Computed values

## ordered W0.5Mo0.5S2 (P-3m1), under biaxial strain of -3% in the (0001) plane, other dimensions fixed
PBE+D3(BJ) results
strain energy per atom: 31.58 meV atom⁻¹
average of the two in-plane principal stresses (tension taken as positive): -10.11 GPa

## WZ AlAs, under biaxial strain of -1.5% in the (0001) plane
PBE results
strain energy per atom: 5.292 meV atom⁻¹
average of the two in-plane principal stresses (tension taken as positive): -2.431 GPa